HSE06 predicts that the point defect Cu(Ge) in rutile germania (charge -2, spin 1/2, about C2h symmetry, nucleus: Cu with 6 O at 1.95 to 2.05 Å, part of the defect and with the most spin) (remark: transition-metal guests' couplings missed their lab check; much of the isotropic part may be the PAW potential's error; the orbital term is left out, and may be large) has a principal ⁶³Cu hyperfine value (smallest in size) of -272 MHz, a principal ⁶³Cu hyperfine value (middle in size) of 311 MHz, a principal ⁶³Cu hyperfine value (largest in size) of -768 MHz and a core-polarization part of the isotropic ⁶³Cu hyperfine coupling of -248 MHz.